## cubic CeLaRu4 [F-43m], substitutional barium impurity at the cerium site, site fraction 1/4
DFT-PBEsol results
near-Fermi-level density of states (DOS, window half-width ≈ 0.4 eV): 1.420 states/eV per atom

## monoclinic MoO6W [Pm], substitutional tantalum impurity at the tungsten site, site fraction 1/4
rVV10 results
total spin magnetic moment of the cell: 1 μB
maximum site-projected spin moment: 0.499 μB

## tetragonal BiIO, isolated sheet, N = 2 layers
rev-vdW-DF2 results
ionization potential: 6.45 eV

## (100) orthorhombic NbO4Ti surface [Cmmm], 13.2 Å thick
DFT-r2SCAN results
near-Fermi-level density of states (DOS, window half-width ≈ 0.2 eV): 0.428 states/eV per atom

## FeMn [Pm-3m], neutral Fe-on-Mn antisite, 32-atom cell, Fe-rich
MACE-MPA-0 (machine-learned potential) results
E_f: 0.15 eV

## (110) NaCl-type SeSn surface, 6.3 Å thick
DFT-PBE results
remark: doubtful: it includes the strain energy of another functional's geometry
surface energy per unit area: 0.43 J/m2

## (10-10) rhombohedral C2CrTi surface [R-3m], 5.1 Å thick
DFT-PBEsol results
remark: doubtful
near-Fermi-level density of states (DOS, window half-width ≈ 0.2 eV): 0.682 states/eV per atom

## RuNiGe2 [P4/mmm]
DFT-PBEsol results
cell volume per atom: 13.1 Å^3/atom

## (100) tetragonal O6SnSr2Ti surface [I4/m], 8.5 Å thick
DFT-PBE results
surface energy per unit area: 0.95 J/m2

## (11-20) hexagonal BCLi surface [P63/mmc], 5.5 Å thick
DFT-PBE results
surface energy per unit area: 2.70 J/m2

## trigonal CsF6SnTl [P3m1], neutral fluorine-site vacancy (1-fold site), supercell size: 27 atoms
DFT-PBE results
total spin magnetic moment of the cell: 1 μB

## (10-10) hexagonal Ge2Ni6P surface [P-62m], 5.3 Å thick
DFT-PBEsol results
surface energy per unit area: 1.91 J/m2